MnIr3Al4 (Pmmm)
functional: r²SCAN
root-mean-square Fermi speed ⟨v_F²⟩^(1/2): 5.40 10⁵ m/s
ω$_p$ (E ∥ a): 5.14 eV
plasma energy along the b direction: 4.24 eV
ω$_p$,c: 3.30 eV

OsHo$_6$O$_{12}$ (R-3)
functional: HSE
remark: 4f levels left out
calculated energy band gap: 1.35 eV

Ga4SnO8 (C2/m)
functional: a search for surface states (r2SCAN)
calculated energy depth to which empty surface states extend into the bandgap: 0.00 eV
calculated extension of filled surface states into the gap from the valence band edge: 0.94 eV
calculated total in-gap energy width of surface states: 0.94 eV

Si$_2$BAs (I-42d), point defect $\mathrm{As_{i}}$
functional: r2SCAN, against HSE06's band edges
donor depth below E$_c$: 0.04 eV
deepest defect level measured from the nearest band edge: 0.04 eV